Computed values

formula, space group, system, method, remark, result
KNp2Se6, Immm, "Cs substituting for K, 1 in 4", GAM, -, density of states within about 0.4 eV of the Fermi level 1.095 states/eV per atom; spin polarisation near the Fermi level 90.05 %; net spin moment of the cell 26 μB; largest spin moment on one atom 3.645 μB
ZrMoWO8, "Cc, no. 9", -, GGA-PBEsol, -, electron effective mass 2.05 electron masses
MgCd2Zn4S7, "Cm, no. 8", -, r2SCAN+D3(BJ), -, calculated widest gap near the Fermi level 2.398 eV; calculated gap between filled and empty levels 2.398 eV
VCr2Pt8, Immm, "(001) surface, 11.5 Å film", MACE-MPA-0 (machine-learned potential), -, surface energy 1.8 J/m²
InSiTe3, -, "Ga at the Si position in a sheet, 1 in 6", HSE, -, work function 5.6 eV
FePdSb4(010) surface, "P21/c, no. 14", 12.7 Å film, GGA-PBEsol, "doubtful: the cells may differ in a second way, such as a distortion that only some of them made, so their differences needn't come from the stated change", surface energy 0.6 J/m²
TaNi4Cu, F-43m, "neutral C interstitial, 24-atom cell, from the pure elements", r²SCAN, -, formation energy 2.2 eV
PdNi4S8, "F-43m, no. 216", -, GGA-PBEsol, -, calculated band gap 0.0 eV
Y3PtIn3Sn2(10-10) surface, "P-62m, no. 189", 6.5 Å film, r2SCAN+D3(BJ)-ATM, doubtful, work function 3.6 eV
TaMn2Si, Fm-3m, "Ge substituting for Si, 1 in 8", HSE, -, spin polarisation near the Fermi level -99.91 %; net spin moment of the cell 8 μB
In3Te4, "P-43m, no. 215", "Pb at the In position, 1 in 12", HSE, -, density of states within about 0.4 eV of the Fermi level 0.366 states/eV per atom
CaMg5Pt6(010) surface, "Cmmm, no. 65", 12.7 Å film, PET-MAD-S 1.6 (machine-learned potential), -, surface energy 1.5 J/m²